Computed values

## C26H12Br4FeO2S12 (C2/c, no. 15), biaxially strained by +2% in the (001) plane, cell otherwise fixed
rVV10 results
DOS within ~0.4 eV of E_F: 0.111 states/eV per atom
degree of spin polarisation around E_F: -39.72 %
largest local magnetic moment (spin contribution): 3.659 Bohr magnetons
total energy per atom referenced to zero strain: 1.163 meV/atom
average in-plane stress (σ_xx + σ_yy)/2 (tensile > 0): 0.580 GPa

## NbRh (Pmma)
LDA results
DOS within ~0.4 eV of E_F: 0.910 states/eV per atom

## Pd4Cu3Ga (Pmmm)
r2SCAN results
DOS within ~0.4 eV of E_F: 0.248 states/eV per atom

## hafnium molybdenum zirconium nitride HfMoZr4N6 (Pm, no. 6)
optB88-vdW results
DOS within ~0.4 eV of E_F: 0.334 states/eV per atom

## HfTiAg10 (I4/mmm), -1% uniaxial strain along [001]
r2SCAN results
DOS within ~0.4 eV of E_F: 0.550 states/eV per atom
total energy per atom referenced to zero strain: 0.215 meV/atom
uniaxial normal stress (compression negative): -0.542 GPa

## PbSi7C3Ge5 (R3m), at 4 GPa
OFR2 results
DOS within ~0.4 eV of E_F: 0.113 states/eV per atom

## palladium selenide Pd3Se4 (Fd-3m, no. 227)
r2SCAN results
DOS within ~0.4 eV of E_F: 0.497 states/eV per atom
Voigt–Reuss–Hill shear modulus: 15.94 GPa
isotropic Young's modulus in the Voigt–Reuss–Hill (VRH) scheme: 45.33 GPa
elastic constant C11: 114.2 GPa
elastic constant C12: 87.93 GPa
elastic constant C44: 18.13 GPa

## Sn2Zr2Se7Te (Pm)
rev-vdW-DF2 results
DOS within ~0.4 eV of E_F: 0.335 states/eV per atom

## tetraarsenic trisulfide (As4S3) (R-3m, no. 166)
LDA results
DOS within ~0.4 eV of E_F: 0.090 states/eV per atom

## titanium tantalum carbide TiTa3C2 (C2/m, no. 12)
SCAN results
DOS within ~0.4 eV of E_F: 0.518 states/eV per atom

## titanium arsenide TiAs4 (Cmmm, no. 65)
r²SCAN+D3(BJ) results
DOS within ~0.4 eV of E_F: 0.420 states/eV per atom
Voigt–Reuss–Hill shear modulus: 49.28 GPa
isotropic Young's modulus in the Voigt–Reuss–Hill (VRH) scheme: 124.6 GPa
ν_VRH: 0.264

## Sn3Ge2Si (P3m1, no. 156), ε_biax = -0.75% in the (0001) plane
PBEsol results
DOS within ~0.4 eV of E_F: 0.170 states/eV per atom
total energy per atom referenced to zero strain: 1.145 meV/atom
average in-plane stress (σ_xx + σ_yy)/2 (tensile > 0): -0.830 GPa

## tantalum gallium boride Ta4GaB (P4/mcc, no. 124)
HSE06 results
DOS within ~0.4 eV of E_F: 0.369 states/eV per atom

## Ru-Ni-Cu-Al compound RuNiCu9Al (P3m1, no. 156)
HSE06 results
DOS within ~0.4 eV of E_F: 0.353 states/eV per atom

## V-Ru-Ga compound VRu2Ga (P4/mmm, no. 123)
MS0 results
DOS within ~0.4 eV of E_F: 0.363 states/eV per atom
energy relative to the ordered Fm-3m structure: 80.26 meV/atom

## Fe2Ni9Cu (P4/mmm)
mTASK results
DOS within ~0.4 eV of E_F: 0.641 states/eV per atom
degree of spin polarisation around E_F: -59.63 %
largest local magnetic moment (spin contribution): 3.290 Bohr magnetons